Calculations on C on O's site in HfZrO4 (Pc) (on the O site with 2 Hf + 2 Zr neighbours at a mean 2.19 Å, net spin 1 μB at charge +5 and 0 μB at charge +4) with hybrid DFT (HSE06) (remark: it has rearranged away from the named sites; one charge is never the lowest (negative U); an unsure charge correction; a lower structure may be missing; the host also self-traps holes; such barriers missed their lab check, and real ones can be far lower) yield a classical capture barrier from the configuration-coordinate curves (hole capture at charge +4) of 0.01 eV and a Marcus capture barrier (hole capture at charge +4) of 0.01 eV.
With G0W0@ωB97X-D3(BJ)//ωB97X-D3(BJ), we obtain for gaseous InCl(OEt) (name: chloro(ethoxo)indium) (remark: not checked against measurements) a binding energy of occupied level 1 (counted from the highest, with levels of like energy grouped) of 8.7 eV, a binding energy of occupied level 2 (counted from the highest, with levels of like energy grouped) of 10.2 eV, a binding energy of occupied level 3 (counted from the highest, with levels of like energy grouped) of 10.3 eV, a binding energy of occupied level 4 (counted from the highest, with levels of like energy grouped) of 11.2 eV, a binding energy of occupied level 5 (counted from the highest, with levels of like energy grouped) of 11.3 eV and a binding energy of occupied level 6 (counted from the highest, with levels of like energy grouped) of 11.3 eV.
Calculations on the reaction Sr-O + H2 → Sr-H + H-O of one molecule with one Sr-O bond in SrTiO3 (amorphous) (mean over 3 typical bonds) with r2SCAN+rVV10 (remark: this method missed its lab check on reaction energies; a learned potential made the glass; the search is unsure in glasses with a metal; reducing the cations instead may be far more favourable; many such bonds gave no path; at some sites the attacked bond doesn't fully break) yield a reaction energy (from the free gas and the empty glass, negative if favourable) of 1.20 eV.
Calculations on the etch step *OH + *OH → *O + H2O(g) (H2O forming from OH and a neighbouring OH; once the site has reacted with 2 HF) on pristine rutile GeO2(110) (1.07 nm² cell) with r2SCAN+rVV10 (remark: not checked against measurements; sensitive to the slab's thickness; the initial surface may have a lower form) yield an activation barrier of 2.20 eV and a reverse barrier (from the adsorbed products) of 0.80 eV.
Calculations on HfS2 (P-3m1) with N on 2.08% of the S sites (6.2×10²⁰ cm⁻³) (bulk layered crystal, periodic array of neutral dopants, at the undoped r2SCAN+rVV10 lattice, no spin-orbit coupling) with TASK on r2SCAN+rVV10 geometries (remark: not checked against measurements) yield a band velocity relative to the undoped band's (corrected for the array's band folding, at the Fermi surface) of 0.93, a spectral weight kept by the unfolded band (at the Fermi surface) of 93 %, a share of the band on N (at the Fermi surface) of 0.6 % and a share of the band on the replaced atom before doping (at the Fermi surface) of 2.0 %.
Calculations on In diffusion along the Σ11 [1-10] symmetric tilt boundary with a (113) boundary plane in fcc Cu with RPBE (remark: the same calculation in r2SCAN missed its lab check) yield a segregation energy from its most stable site in bulk Cu (negative if bound) of -0.31 eV.
Calculations on t-phase Hf0.5Zr0.5O2 (P42/nmc) with 6.25% Ca (cation-site basis) and 3.12% compensating O vacancies (O-site basis) (clamped to the polar phase's (111) plane at 0% biaxial strain, in its own lowest orientation, one quasi-random Hf15Zr15Ca2O62 cell) with HSE06 on r2SCAN+rVV10 geometries (remark: not checked against measurements; the tetragonal cell is distorted, and is tetragonal only on average) yield a calculated band gap (counting any defect levels) of 5.60 eV.
Calculations on a surface Si atom (bonded to 2 Si and 4 Ti, and to Si of the adsorbate; 0.1 Å above the adsorbate-free surface's top heavy atom) beside reacted SiMe2Cl2 (split into C2H6ClSi (on Si and Ti) and Cl (on Ti)) on clean C54 TiSi2(001) surface (coverage 0.64 per nm²) with RPBE ΔSCF on r2SCAN+rVV10 geometries (remark: its lab check passed, but had no case like this; the thin slab distorts; the surface is metastable, as it has a lower form; other products may be lower) yield a core-level Si 2p3/2 binding energy (from the Fermi level, calibrated to one measured line) of 99.29 eV and a core-level Si 2p3/2 binding-energy shift (relative to the substrate's own line) of 0.21 eV.